Computed values

At the optPBE-vdW level, the (001) surface of beta-LiSn (4.3 Å thin film) shows a vacuum work function of 4.08 eV.

According to r2SCAN+SOC, the (101) surface of WMo<sub>4</sub>Si<sub>3</sub> (I4/mcm, tetragonal) (6.6 Å thin film) has a vacuum work function of 4.40 eV.

At the DFT-PBEsol level, the (10-10) surface of NaLiTa<sub>2</sub>S<sub>4</sub> (P-3m1, trigonal) (11.6 Å thin film) shows a surface energy γ of 1.50 J m-2.

According to DFT-r2SCAN, a neutral H interstitial in Pd3As (P1) (32-atom cell, Pd-rich) has a formation enthalpy of 0.18 eV.

According to DFT-r2SCAN, a neutral Sn-on-Pb antisite in PbBi2SnO6 (R-3) (40-atom cell) has an average outward movement of the atoms coordinating the defect site of -0.036 angstrom and a maximum host-atom displacement of 0.041 angstrom.

According to DFT-PBEsol, a neutral vacant Al site (VAl) in InAlB<sub>2</sub>N<sub>4</sub> (Pmm2, orthorhombic) (32-atom cell, μ<sub>i</sub> = μ<sub>i</sub>(pure element)) has a formation enthalpy of 5.08 eV.

According to DFT-r2SCAN, the (100) surface of Nb<sub>8</sub>Ni (I4/mmm, tetragonal) (14.3 Å thin film) has a mean distance to the closest neighbouring atom of 2.687 angstrom, a film thickness measured between the outermost atomic centers of 12.58 angstrom and a separation of the closest pair of atoms of 2.355 angstrom.

According to TASK, a (11-20) film of InAl2NAs2 (about 8 Å thick (on the ordered crystal's own axes), with P for the outermost As) has an electron affinity χ of 3.82 eV.

At the mBEEF level, Sn substituting for In in Ti2Ir2Co2ZnIn (P-4m2) (1 in 4) (remark: doubtful: it includes the strain energy of another functional's geometry) shows a ΔE<sub>sub</sub> of -0.64 eV.

According to DFT-HSE06, Sr substituting for Y (next to 12 Y) in CaY3 (P-6m2) (1 in 27) has a ΔE<sub>sub</sub> of 1.10 eV.

At the DFT (LDA) level, hexagonal La2O3 (P-3m1) (remark: doubtful) shows a m<sub>e</sub>* of 1.29 mₑ.

At the DFT-r2SCAN level, Ta incorporated on the Se sublattice (TaSe) in cupric selenate (C2/c, monoclinic) (sublattice concentration 1/6) shows a net spin magnetic moment per cell of 5 μB and a maximum site-projected spin moment of 0.693 μB.